transition-state theory on ωB97M-V//r²SCAN+rVV10 gives the reaction [C4H10O3P]* + Mo(CO)6 → [C4H10O3P]Mo(CO)5* + CO at a full inhibitor layer of butylphosphonic acid (bound by BuPO3H2 + OH* → PC4H10O3* + H2O; 3.4 per nm²), less one molecule per cell, on amorphous SiO2 with 4.1 OH per nm² (1.45 nm² cell, gas at 10 Pa) (remark: not checked against measurements; one patch of a glass that a learned potential made; the separated products may be too high; the slab has a lower form; with estimated vibrations) an Arrhenius activation energy for desorption of the gaseous product at 250 °C of 0.10 eV and a decadic logarithm of the rate constant for release of the gaseous product from the surface in s⁻¹ at 250 °C of 12.6.